Calculated properties

## InAl5P5Sb (space group Cm)
r2SCAN results
a-axis lattice constant: 13.27 Å
lattice parameter b: 3.997 Å
unit-cell parameter c: 11.32 Å

## LaNiIn (space group P31m), Au(Ni) (6-fold site), substituted fraction x = 1/9
r²SCAN+rVV10 results
DOS within ~0.4 eV of EF: 0.662 states/eV per atom